Simulation summary

surface reaction Zn(acac)(ads) → Zn(ads) + acac(ads) on Rh(111), acac: acetylacetonate by RPBE//rev-vdW-DF2 → transition-state energy relative to the adsorbed reactant 0.60 eV
*SiF2 → *SiF + *F over Ir(111) by RPBE//rev-vdW-DF2 → transition-state energy relative to the adsorbed reactant 1.39 eV, ETS relative to the gas-phase reactant -1.25 eV
*H2O → *OH + *H over Mo(321) by rev-vdW-DF2 (remark: this method missed its lab check) → transition-state energy relative to the adsorbed reactant 0.36 eV, ETS relative to the gas-phase reactant -0.49 eV
elementary step CH3F* + * → CH3* + F* on θ-CuAl2(001) with Al termination by r²SCAN+rVV10//rev-vdW-DF2 (remark: the same calculation in rev-vdW-DF2 missed its lab check; a structure isn't fully relaxed) → transition-state energy relative to the adsorbed reactant 0.42 eV, ETS relative to the gas-phase reactant 0.13 eV
the reaction SiH3N(CH3)2* → SiH2N(CH3)2* + H* on Si-terminated tetragonal MoSi2(112) by rev-vdW-DF2 (remark: this method missed its lab check; the saddle has no imaginary mode on a rigid slab) → transition-state energy relative to the adsorbed reactant 0.41 eV, ETS relative to the gas-phase reactant -0.87 eV
the reaction Hacac* → acac* + H* on Ru(10-11), Hacac: acetylacetone (enol), acac: acetylacetonate by optB88-vdW//rev-vdW-DF2 (remark: the same calculation in rev-vdW-DF2 missed its lab check) → transition-state energy relative to the adsorbed reactant 0.70 eV, ETS relative to the gas-phase reactant -1.38 eV
*CH2C(OH)CHCO → *CH2C(O)CHCO + *H over Ni(111) by RPBE//rev-vdW-DF2 → transition-state energy relative to the adsorbed reactant 0.78 eV, ETS relative to the gas-phase reactant 0.04 eV
surface reaction CH2NH_ads → CHNH_ads + H_ads on IrAl(110), Al/Ir termination by optB88-vdW//rev-vdW-DF2 (remark: the same calculation in rev-vdW-DF2 missed its lab check) → transition-state energy relative to the adsorbed reactant 0.65 eV, ETS relative to the gas-phase reactant -0.95 eV
the reaction HCl* → Cl* + H* on Al/Ni-terminated NiAl(110) by rev-vdW-DF2 (remark: this method missed its lab check) → transition-state energy relative to the adsorbed reactant 0.15 eV, ETS relative to the gas-phase reactant -0.08 eV
HF* → F* + H* on Si-terminated CoSi2(111) by optB88-vdW//rev-vdW-DF2 (remark: the same calculation in rev-vdW-DF2 missed its lab check) → transition-state energy relative to the adsorbed reactant 0.36 eV, ETS relative to the gas-phase reactant 0.11 eV
CH3CH(CH3)NCHCH* fragmentation step giving CH3CH(CH3)N* + C2H2* on a NiSi(111) slab with an Ni/Si mixed termination by RPBE//rev-vdW-DF2 (remark: the surface itself rearranges) → transition-state energy relative to the adsorbed reactant 1.54 eV
surface reaction TiF2_ads → TiF_ads + F_ads on C54-type TiSi2(131) terminated by both Si and Ti atoms (axis convention a < b < c) by r²SCAN+rVV10//rev-vdW-DF2 (remark: the same calculation in rev-vdW-DF2 missed its lab check; the saddle has no imaginary mode on a rigid slab; the surface itself rearranges) → transition-state energy relative to the adsorbed reactant 1.09 eV